Sc2Br3 in No. 12, spin-unpolarized / r2SCAN+D4 / ρ_calc 3.86 g/cc